Calculated properties

rev-vdW-DF2 run on YScAu2Sn2 (P3m1) finished: ΔE_f = -0.80 eV per atom
hybrid DFT (HSE06) run on monoclinic magnesium tungstate, -1.5% [010] uniaxial strain, lateral dimensions fixed finished: electron effective mass m* = 2.40 mₑ
WC run on Cs4KCuO2S (P4/mmm) (remark: doubtful: it includes the strain energy of another functional's geometry) finished: ΔE_f = -1.04 eV per atom
PET-OMat-S (machine-learned potential) run on TaNbCo4Mo2 (P-4m2) finished: stiffness matrix element C44 = 83.42 GPa, Hill-averaged Poisson ratio = 0.367, v_L (polycrystal) = 5.042 km/s, polycrystalline shear wave velocity = 2.312 km/s, Θ_D (elastic) = 324.3 K